Relaxed structures from a DFT study of Ag on Zn's site next to interstitial H in ZnS (F-43m)

They can include metastable forms, forms that only their symmetry keeps from distorting, and reference structures, such as a clean host or a free molecule. Many lattices were held, and may come from another functional. Learned potentials proposed many of the starting structures, and made any amorphous part.

A supercell with the defect (1 Ag, 1 H, 108 S and 107 Zn atoms), relaxed in r2SCAN:
217
Lattice="0 16.1704 0 -16.1704 0 0 0 0 16.1704" pbc="T T T"
Zn -10.778 -0.001 0
Zn -5.392 0.001 0.001
Zn -13.47 2.689 0.001
Zn -8.084 2.693 0.002
Zn -2.7 2.694 0.003
Zn -10.776 5.384 0
Zn -5.39 5.385 0.004
Zn -0.001 5.388 0.004
Zn -13.475 8.08 0.006
Zn -8.087 8.084 -0.002
Zn -2.697 8.083 0.004
Zn -10.779 10.783 0.001
Zn -5.395 10.786 0.001
Zn -0.005 10.78 0.006
Zn -13.472 13.476 0.001
Zn -8.086 13.477 0
Zn -2.701 13.479 0
S -14.818 1.335 1.336
S -9.431 1.345 1.345
S -4.046 1.348 1.348
S -12.12 4.035 1.341
S -6.737 4.039 1.348
S -1.351 4.04 1.346
S -14.823 6.735 1.35
S -9.422 6.73 1.337
S -4.044 6.734 1.346
S -12.124 9.434 1.342
S -6.75 9.438 1.336
S -1.35 9.432 1.35
S -14.821 12.131 1.342
S -9.434 12.13 1.345
S -4.05 12.135 1.34
S -12.125 14.822 1.345
S -6.74 14.824 1.345
S -1.355 14.833 1.337
Zn -13.47 0 2.69
Zn -8.084 0.001 2.693
Zn -2.7 0.002 2.695
Zn -10.776 2.692 2.692
Zn -5.388 2.696 2.697
Zn -0.004 2.671 2.672
Zn -13.466 5.382 2.688
Zn -8.082 5.385 2.695
Zn -2.691 5.393 2.701
Zn -10.758 8.086 2.671
Zn -5.414 8.08 2.672
Zn -0.005 8.08 2.702
Zn -13.475 10.78 2.688
Zn -8.085 10.785 2.69
Zn -2.702 10.789 2.687
Zn -10.779 13.476 2.692
Zn -5.393 13.479 2.692
Zn 0.001 13.498 2.671
S -12.121 1.34 4.036
S -6.738 1.348 4.039
S -1.351 1.346 4.041
S -14.811 4.002 4.003
S -9.427 4.036 4.037
S -4.042 4.043 4.043
S -12.091 6.731 4.006
S -6.739 6.734 4.041
S -14.819 9.436 4.035
S -9.425 9.432 4.035
S -4.083 9.445 4.002
S -12.127 12.129 4.038
S -6.745 12.135 4.035
S -1.354 12.164 4.005
S -14.823 14.83 4.035
S -9.433 14.823 4.038
S -4.049 14.828 4.036
S -1.348 6.736 4.05
Zn -13.447 8.077 5.346
Zn -0.009 10.808 5.346
Zn -10.777 -0.001 5.384
Zn -5.391 0.003 5.385
Zn -0.001 0.003 5.389
Zn -13.466 2.687 5.384
Zn -8.083 2.694 5.385
Zn -2.692 2.7 5.394
Zn -16.139 5.354 5.355
Zn -10.777 5.381 5.382
Zn -5.385 5.393 5.394
Zn -8.082 8.083 5.388
Zn -2.732 8.116 5.353
Zn -10.764 10.785 5.373
Zn -5.399 10.789 5.383
Zn -13.47 13.491 5.373
Zn -8.086 13.479 5.384
Zn -2.704 13.478 5.381
S -14.676 6.622 6.621
S -1.464 9.58 6.62
S -14.823 1.349 6.736
S -9.422 1.337 6.731
S -4.045 1.346 6.734
S -12.091 4.006 6.732
S -6.739 4.04 6.734
S -1.348 4.05 6.737
S -9.432 6.734 6.735
S -4.035 6.736 6.736
S -12.115 9.43 6.722
S -6.736 9.432 6.735
S -14.826 12.14 6.722
S -9.429 12.13 6.735
S -4.08 12.164 6.73
S -12.126 14.826 6.735
S -6.749 14.833 6.73
S -1.351 14.823 6.734
Ag -0.421 7.665 7.665
Zn -13.386 10.87 8.008
Zn -13.475 0.005 8.081
Zn -2.697 0.003 8.084
Zn -10.758 2.671 8.087
Zn -5.414 2.671 8.081
Zn -0.004 2.702 8.081
Zn -13.447 5.346 8.077
Zn -8.082 5.388 8.084
Zn -2.73 5.354 8.116
Zn -10.773 8.082 8.083
Zn -5.383 8.08 8.08
Zn -8.08 10.78 8.081
Zn -2.74 10.808 8.076
Zn -10.757 13.498 8.077
Zn -5.415 13.498 8.086
Zn -0.003 13.483 8.082
Zn -8.087 16.168 8.085
H -15.43 8.821 8.829
S -12.124 1.342 9.435
S -6.749 1.335 9.438
S -1.35 1.349 9.432
S -14.819 4.036 9.437
S -9.425 4.035 9.433
S -4.082 4.003 9.444
S -12.115 6.722 9.43
S -6.736 6.735 9.432
S -9.429 9.431 9.431
S -4.05 9.436 9.436
S -6.743 12.131 9.434
S -1.363 12.14 9.429
S -12.099 12.157 9.442
S -14.825 14.826 9.431
S -9.427 14.828 9.439
S -4.05 14.83 9.432
S -1.464 6.621 9.58
S -14.637 9.618 9.619
Zn -10.779 0.001 10.784
Zn -5.395 0.001 10.786
Zn -0.005 0.005 10.781
Zn -13.474 2.687 10.782
Zn -8.084 2.69 10.787
Zn -2.702 2.687 10.79
Zn -0.008 5.346 10.809
Zn -10.764 5.373 10.786
Zn -5.398 5.383 10.79
Zn -8.079 8.081 10.781
Zn -2.739 8.077 10.808
Zn -10.758 10.781 10.782
Zn -5.397 10.781 10.781
Zn -13.475 13.497 10.781
Zn -8.084 13.476 10.784
Zn -2.712 13.491 10.785
Zn -13.384 8.009 10.872
Zn -0.078 10.87 10.871
S -14.821 1.342 12.132
S -9.433 1.345 12.131
S -4.049 1.34 12.135
S -12.126 4.038 12.13
S -6.744 4.035 12.135
S -14.825 6.722 12.14
S -9.429 6.735 12.13
S -6.743 9.434 12.132
S -1.363 9.429 12.14
S -9.43 12.132 12.132
S -4.046 12.129 12.129
S -12.124 14.825 12.132
S -6.74 14.822 12.131
S -1.35 14.826 12.13
S -1.354 4.006 12.164
S -4.079 6.731 12.164
S -12.098 9.442 12.158
S -14.813 12.157 12.157
Zn -13.472 0.001 13.477
Zn -8.085 -0.001 13.478
Zn -2.701 -0.001 13.48
Zn -10.779 2.692 13.477
Zn -5.393 2.692 13.48
Zn 0.001 2.671 13.498
Zn -13.471 5.373 13.492
Zn -8.085 5.384 13.48
Zn -2.703 5.382 13.479
Zn -10.757 8.076 13.499
Zn -5.414 8.086 13.498
Zn -0.003 8.082 13.484
Zn -13.475 10.781 13.498
Zn -8.084 10.783 13.477
Zn -2.712 10.785 13.492
Zn -10.778 13.477 13.478
Zn -5.393 13.476 13.477
Zn -0.009 13.498 13.499
S -12.125 1.345 14.822
S -6.74 1.345 14.825
S -1.354 1.337 14.834
S -14.823 4.035 14.831
S -9.432 4.038 14.823
S -4.048 4.036 14.829
S -12.126 6.735 14.827
S -6.748 6.73 14.834
S -1.35 6.734 14.824
S -14.825 9.431 14.827
S -9.427 9.438 14.829
S -4.05 9.432 14.831
S -12.124 12.132 14.826
S -6.74 12.131 14.822
S -1.35 12.13 14.826
S -14.817 14.828 14.829
S -9.433 14.823 14.823
S -4.047 14.823 14.823
Zn -0.001 16.168 16.168
